Relaxed structures from a DFT study of the aqueous cleavage of the Si-Ge bond of SiH(OH)2-GeH3 (a cluster model of SiGe) by F⁻ with NH4⁺; 3 further explicit waters, its parts already together

They can include metastable forms and fragments. Learned potentials proposed many of the starting structures.

The reactants' complex (1 F, 1 Ge, 16 H, 1 N, 5 O and 1 Si atoms, singlet), relaxed in B3LYP-D4 in a continuum of water:
25
pbc="F F F"
O -1.096 -0.994 -1.966
Si -0.093 0.303 -2.097
O -0.558 1.511 -1.065
Ge 2.176 -0.333 -1.652
F -1.132 -1.096 2.121
N -2.525 0.716 0.86
O 1.245 -0.068 2.23
O 1.044 2.267 0.886
O -0.648 -2.622 0.095
H -0.95 -1.62 -1.199
H -0.288 0.796 -3.481
H 0.082 1.822 -0.354
H 2.264 -1.253 -0.413
H 3.09 0.885 -1.397
H 2.768 -1.119 -2.844
H -1.989 -0.027 1.412
H -3.367 0.305 0.445
H 0.332 -0.476 2.207
H -2.802 1.485 1.478
H 1.78 -0.631 1.649
H 0.308 -2.78 0.102
H 1.161 1.426 1.405
H 1.93 2.49 0.561
H -1.909 1.081 0.105
H -0.824 -2.067 0.909

The products' complex (1 F, 1 Ge, 16 H, 1 N, 5 O and 1 Si atoms, singlet), relaxed in B3LYP-D4 in a continuum of water:
25
pbc="F F F"
O 2.559 -1.367 0.799
Si 2.503 -0.398 -0.525
O 1.18 -0.483 -1.393
Ge -0.311 1.634 2.076
F 2.691 1.138 0.034
N -0.478 1.559 -1.808
O -0.894 -1.885 -0.677
O 0.199 -2.272 1.801
O -2.812 0.01 -1.187
H 1.706 -1.673 1.208
H 3.763 -0.638 -1.26
H 0.118 2.777 1.138
H 0.925 1.044 2.773
H -1.012 0.541 1.256
H -1.284 2.185 3.135
H -1.417 1.152 -1.611
H -0.444 1.911 -2.769
H 0.252 0.782 -1.661
H -0.3 2.333 -1.16
H -0.07 -1.384 -0.992
H -0.944 -2.686 -1.219
H -0.309 -2.187 0.956
H -0.192 -1.611 2.392
H -2.202 -0.737 -0.964
H -3.225 0.256 -0.345

An intermediate (1 F, 1 Ge, 16 H, 1 N, 5 O and 1 Si atoms, singlet), relaxed in B3LYP-D4 in a continuum of water:
25
pbc="F F F"
O 1.869 1.706 0.573
Si 0.2 1.935 0.036
O 0.514 1.215 -1.477
Ge -0.544 0.644 1.928
F -1.549 2.106 -0.482
N -1.146 -2.276 -0.51
O -2.893 -0.138 -1.085
O 2.939 -0.761 0.899
O 1.369 -1.397 -1.315
H 2.521 2.221 0.072
H 0.259 3.422 0.075
H -0.255 1.223 -2.067
H -0.053 1.252 3.27
H 0.012 -0.803 1.919
H -2.08 0.502 2.066
H -0.171 -1.996 -0.8
H -1.437 -3.115 -1.022
H -1.812 -1.49 -0.709
H -1.154 -2.477 0.496
H -2.452 0.709 -0.842
H -3.692 -0.172 -0.537
H 2.584 0.165 0.814
H 3.885 -0.686 0.702
H 1.982 -1.332 -0.545
H 1.103 -0.457 -1.461

An intermediate (1 F, 1 Ge, 16 H, 1 N, 5 O and 1 Si atoms, singlet), relaxed in B3LYP-D4 in a continuum of water:
25
pbc="F F F"
O -1.877 0.967 0.795
Si -1.417 2.087 -0.291
O 0.111 1.898 -0.832
Ge 0.421 -0.645 -2.866
F -1.398 3.533 0.438
N 1.126 -1.876 0.619
O -0.284 0.541 2.858
O 1.812 0.838 1.116
O -1.611 -1.734 -0.054
H -1.316 0.816 1.618
H -2.42 2.13 -1.358
H 0.263 1.161 -1.522
H -0.883 -1.58 -2.771
H 0.583 -0.806 -4.445
H 1.441 -1.818 -2.487
H -1.822 -0.815 0.214
H 1.315 -2.469 1.434
H 0.096 -1.855 0.418
H 1.465 -0.907 0.801
H -0.348 1.232 3.535
H 0.578 0.696 2.405
H 2.702 1.213 1.199
H 1.361 1.337 0.398
H -1.509 -1.688 -1.023
H 1.614 -2.257 -0.2
